Within PBE+D3, tetragonal Ag1 Br1 Cl1 Li1 [No. 123] (+1.2% isotropic strain within the (100) plane) is found to have a lowest optical phonon at the zone centre (negative if imaginary) of -130.8 cm⁻¹.
Within Stillinger-Weber (force field), hexagonal S1 Se1 Zn2 [No. 186] (+2% isotropic strain within the (0001) plane) is found to have a lowest optical phonon at the zone centre (negative if imaginary) of 60.67 cm⁻¹.
orthorhombic Al4 As3 P1 [No. 38] (shear strain of +3.6% between the [001] and [010] directions) was studied in GGA-PBEsol, where its lowest optical phonon at the zone centre (negative if imaginary) equals 70.46 cm⁻¹.
Within LDA, cubic Ba1 O6 S1 Sn1 [No. 216] is found to have a lowest optical phonon at the zone centre (negative if imaginary) of -170.4 cm⁻¹.
Within PBE+D3(BJ), NbS2 [P-3m1] is found to have a lowest optical phonon at the zone centre (negative if imaginary) of 233.6 cm⁻¹.
Within GFN1-xTB (tight binding), ω-Nb [No. 191] is found to have a lowest optical phonon at the zone centre (negative if imaginary) of -121.7 cm⁻¹.
Within SevenNet-l3i5 (machine-learned potential), rhombohedral Ge1 Mg2 O6 Zr1 [No. 146] is found to have a lowest optical phonon at the zone centre (negative if imaginary) of 165.3 cm⁻¹.
Within SevenNet-l3i5 (machine-learned potential), double perovskite Cs$_{2}$CuBiCl$_{6}$ (4 GPa) is found to have a lowest optical phonon at the zone centre (negative if imaginary) of 36.78 cm⁻¹.